First-principles data

Compound	System	Functional	Remark	Result
gaseous In(C4H10NO)(Me)2 (C4H10NO has SMILES CNCCC[O-])	from the crystal with space group P21, 2 formula units per primitive cell, hypothetical packing copied from the Ga analogue	rev-vdW-DF2	-	dipole moment 4.51 D; lowest harmonic wavenumber 11 cm-1; mean In-O bond length 2.077 Å; mean In-C bond length 2.173 Å; mean In-N bond length 2.403 Å
gaseous Sn(GeH3)Cl3	name: trichloro(germyl)tin	ωB97M-V without VV10//ωB97X-D3(BJ)	-	dipole moment 3.86 D
gaseous IrH(EtCp)(OH)	-	ωB97X-D3(BJ)	-	dipole moment 3.14 D
H + Ir system (two neutral atoms in free space)	most stable electronic state found, plus sign indicates excess positive charge on the Ir side	scalar-relativistic r²SCAN	-	dipole moment (0.07 Å apart) -0.03 D; dipole moment (0.1 Å apart) -0.03 D; dipole moment (0.125 Å apart) -0.03 D; dipole moment (0.15 Å apart) -0.03 D; dipole moment (0.2 Å apart) -0.01 D; dipole moment (0.25 Å apart) 0.02 D
gaseous WHF2	name: difluorohydridotungsten	ωB97M-V without VV10//ωB97X-D3(BJ)	a ground state's spin is unsure	dipole moment 0.49 D
gaseous SnMe3(NMe2)	name: (dimethylamido)trimethyltin	ωB97M-V without VV10//ωB97X-D3(BJ)	-	dipole moment 0.95 D
gaseous Rh(EtCp)(C2H4)2	-	PBE0-D3(BJ)	-	dipole moment 1.15 D; HOMO energy -5.62 eV; calculated HOMO-LUMO gap 5.25 eV; zero-point energy 656.0 kJ/mol; standard entropy at 298 K 474 J/(mol K); harmonic wavenumber of the strongest infrared band 3130 cm-1
gaseous SiF2(NMe2)	name: (dimethylamido)difluorosilicon	ωB97M-V without VV10//ωB97X-D3(BJ)	-	dipole moment 2.87 D
gaseous SnMe3(NEtMe)	-	PBE0-D3(BJ)	-	dipole moment 0.82 D; HOMO energy -5.69 eV; calculated HOMO-LUMO gap 5.34 eV; zero-point energy 571.8 kJ/mol; standard entropy at 298 K 498 J/(mol K); harmonic wavenumber of the strongest infrared band 775 cm-1
gaseous TiCl2I	name: dichloroiodotitanium	ωB97M-V without VV10//ωB97X-D3(BJ)	-	dipole moment 0.15 D
gaseous CHF2CH2	name: 2,2-difluoroethyl radical	ωB97M-V without VV10//ωB97X-D3(BJ)	-	dipole moment 2.22 D
gaseous Fe(CO)4	-	ωB97X-D3(BJ)	-	dipole moment 1.17 D
Tc + Cd system (two neutral atoms in free space)	most stable electronic state found, plus sign indicates excess positive charge on the Cd side	scalar-relativistic r²SCAN	-	dipole moment (0.35 Å apart) -0.66 D; dipole moment (0.4 Å apart) -1.11 D; dipole moment (0.45 Å apart) -2.03 D; dipole moment (0.5 Å apart) -2.92 D; dipole moment (0.6 Å apart) -4.22 D; dipole moment (0.7 Å apart) -4.08 D
gaseous WCl5(AsH3)	-	PBE0-D3(BJ)	-	dipole moment 4.58 D; HOMO energy -6.70 eV; calculated HOMO-LUMO gap 2.42 eV; zero-point energy 82.5 kJ/mol; standard entropy at 298 K 490 J/(mol K); harmonic wavenumber of the strongest infrared band 353 cm-1
gaseous B(CF3)2	name: bis(trifluoromethyl)boron	ωB97M-V without VV10//ωB97X-D3(BJ)	-	dipole moment 1.03 D
gaseous SiCl3(NSi2H6)	NSi2H6: disilylamido	PBE0-D3(BJ)	-	dipole moment 1.51 D; HOMO energy -8.28 eV; calculated HOMO-LUMO gap 7.66 eV; zero-point energy 166.6 kJ/mol; standard entropy at 298 K 442 J/(mol K); harmonic wavenumber of the strongest infrared band 917 cm-1
He + Ba system (two neutral atoms in free space)	most stable electronic state found, plus sign indicates excess positive charge on the Ba side	scalar-relativistic r²SCAN	-	dipole moment (0.8 Å apart) 1.14 D; dipole moment (0.9 Å apart) 1.85 D; dipole moment (1 Å apart) 2.29 D; dipole moment (1.1 Å apart) 2.46 D; dipole moment (1.2 Å apart) 2.88 D; dipole moment (1.3 Å apart) 2.50 D
Ar + Mo system (two neutral atoms in free space)	most stable electronic state found, plus sign indicates excess positive charge on the Mo side	scalar-relativistic r²SCAN	-	dipole moment (0.25 Å apart) 0.27 D; dipole moment (0.3 Å apart) -0.28 D; dipole moment (0.35 Å apart) -1.19 D; dipole moment (0.4 Å apart) -0.04 D; dipole moment (0.45 Å apart) -0.17 D; dipole moment (0.5 Å apart) -0.47 D
gaseous triplet CuH2(hfac)	hfac: hexafluoroacetylacetonate	ωB97X-D3(BJ)	a species has a lower, rearranged form; a species is a high-lying triplet, not what would really form	dipole moment 0.74 D
gaseous V(tBu)4	-	PBE0-D3(BJ)	-	dipole moment 0.00 D; HOMO energy -6.13 eV; calculated HOMO-LUMO gap 4.21 eV; zero-point energy 1269.2 kJ/mol; standard entropy at 298 K 675 J/(mol K); harmonic wavenumber of the strongest infrared band 2997 cm-1
gaseous PHBr2	name: dibromophosphine	ωB97M-V without VV10//ωB97X-D3(BJ)	-	dipole moment 1.09 D; mean static electronic polarizability 10.7 Å³
Ne + Cr system (two neutral atoms in free space)	most stable electronic state found, plus sign indicates excess positive charge on the Cr side	scalar-relativistic r²SCAN	-	dipole moment (0.4 Å apart) 2.02 D; dipole moment (0.45 Å apart) 1.97 D; dipole moment (0.5 Å apart) 1.78 D; dipole moment (0.6 Å apart) 0.95 D; dipole moment (0.7 Å apart) -0.30 D; dipole moment (0.8 Å apart) -1.64 D
Ti + Hg system (two neutral atoms in free space)	most stable electronic state found, plus sign indicates excess positive charge on the Hg side	scalar-relativistic r²SCAN	-	dipole moment (0.7 Å apart) -3.18 D; dipole moment (0.8 Å apart) -2.74 D; dipole moment (0.9 Å apart) -2.78 D; dipole moment (1 Å apart) -3.18 D; dipole moment (1.1 Å apart) -3.74 D; dipole moment (1.2 Å apart) -4.33 D
gaseous Si(nPr)Cl	name: chloro(propyl)silicon	ωB97M-V without VV10//ωB97X-D3(BJ)	-	dipole moment 1.89 D
gaseous SnBrI2	name: bromodiiodotin	ωB97M-V without VV10//ωB97X-D3(BJ)	-	dipole moment 1.41 D
gaseous Ca(diglyme)(C2H12B2N)2 (C2H12B2N has SMILES [BH3-][N+]([BH3-])(C)C)	from the crystal with space group Pnma, 4 formula units per primitive cell	rev-vdW-DF2	-	dipole moment 6.19 D; mean Ca-O bond length 2.497 Å; mean Ca-B bond length 2.821 Å
Mo + Lu system (two neutral atoms in free space)	most stable electronic state found, plus sign indicates excess positive charge on the Lu side	scalar-relativistic r²SCAN	-	dipole moment (1.4 Å apart) 0.28 D; dipole moment (1.5 Å apart) 0.71 D; dipole moment (1.6 Å apart) 1.12 D; dipole moment (1.8 Å apart) 0.40 D; dipole moment (2 Å apart) 0.54 D; dipole moment (2.2 Å apart) 0.59 D
gaseous Ga2(C10H22N2O2)(Me)4 (C10H22N2O2 has SMILES CC(C)(C)N([O-])CCN([O-])C(C)(C)C)	from the crystal with space group C2/c, 2 formula units per primitive cell	rev-vdW-DF2	-	dipole moment 4.09 D; mean Ga-O bond length 1.930 Å; mean Ga-C bond length 1.978 Å; mean Ga-N bond length 2.123 Å
gaseous HfCp(OH)	name: (cyclopentadienyl)(hydroxo)hafnium	ωB97M-V without VV10//ωB97X-D3(BJ)	spin-contaminated	dipole moment 0.41 D
He + Be system (two neutral atoms in free space)	most stable electronic state found, plus sign indicates excess positive charge on the Be side	scalar-relativistic r²SCAN	-	dipole moment (0.6 Å apart) -1.55 D; dipole moment (0.7 Å apart) -1.78 D; dipole moment (0.8 Å apart) -1.95 D; dipole moment (0.9 Å apart) -2.05 D; dipole moment (1 Å apart) -4.42 D; dipole moment (1.1 Å apart) -4.40 D
gaseous MoCl3(OiPr)2	-	PBE0-D3(BJ)	-	dipole moment 4.55 D; HOMO energy -6.75 eV; calculated HOMO-LUMO gap 3.23 eV; zero-point energy 527.4 kJ/mol; standard entropy at 298 K 570 J/(mol K); harmonic wavenumber of the strongest infrared band 1002 cm-1
gaseous BH2(NHtBu)	-	PBE0-D3(BJ)	-	dipole moment 2.12 D; HOMO energy -7.78 eV; calculated HOMO-LUMO gap 7.53 eV; zero-point energy 423.3 kJ/mol; standard entropy at 298 K 347 J/(mol K); harmonic wavenumber of the strongest infrared band 2577 cm-1